DFT results

| Formula | Symmetry | Case | Theory | Result |
|---|---|---|---|---|
| tetragonal Mn6SiGeC2 | I-42m | under biaxial strain of +1% in the (001) plane | DFT (r2SCAN) | electronic density of states near the Fermi level (within about 0.2 eV) 0.423 states/eV per atom; spin polarization P close to the Fermi level -12.24 %; highest spin magnetic moment among all atomic sites 3.155 μB; E_strained − E_unstrained 3.144 meV atom⁻¹; average in-plane stress (tensile positive) 4.031 GPa |
| rhombohedral ScIr2Ga4 | R-3m | - | optB88-vdW | electronic density of states near the Fermi level (within about 0.2 eV) 0.493 states/eV per atom |
| TiWCSi | R3m | +2.4% biaxial strain in the (0001) plane | N12-SX | electronic density of states near the Fermi level (within about 0.2 eV) 0.426 states/eV per atom; mean carrier speed at the Fermi energy 4.470 10⁵ m/s |
| trigonal Ag8Pd | P-3m1 | - | vdW-DF-cx | electronic density of states near the Fermi level (within about 0.2 eV) 0.301 states/eV per atom |